We ran r2SCAN on BaPtSnSi2 (space group I4mm) and found that its 5d-projected local density of states at the Fermi level per eV per barium atom is 0.20, its 5d-projected local density of states at the Fermi level per eV per platinum atom is 0.22, its 5s-projected local density of states at the Fermi level per eV per tin atom is 0.024, its 5p-projected local density of states at the Fermi level per eV per tin atom is 0.36 and its 3p-projected local density of states at the Fermi level per eV per silicon atom is 0.33.